Calculated properties

cubic yttrium oxide, F–Ca complex (F_O–Ca_Y), S = 1/2 center of charge +1 and roughly C1 symmetry, on the Y site coordinated by 6 O at 2.28 Å on average | r2SCAN on HSE06 geometries | spin population summed over all Ca atoms: 0.00 electrons | spin population summed over all F atoms: 0.00 electrons | spin population summed over all O atoms: 1.03 electrons | spin population summed over all Y atoms: -0.03 electrons
monoclinic hafnium oxide (space group P21/c), Nb–Ca complex (Nb_Hf–Ca_Hf), spin-1/2 center with charge -2 and roughly C1 symmetry | r2SCAN on HSE06 geometries | spin population summed over all Ca atoms: 0.00 electrons | spin population summed over all Hf atoms: 0.06 electrons | spin population summed over all Nb atoms: 0.73 electrons | spin population summed over all O atoms: 0.21 electrons